When TiNiGa in P-62m (no spin) is calculated with r2SCAN meta-GGA, the shear modulus is 76 GPa and the Young's modulus is 197 GPa.

When La₃HgN in Pm3̄m is calculated with r2SCAN meta-GGA, the shear modulus is 37 GPa and the Young's modulus is 95 GPa.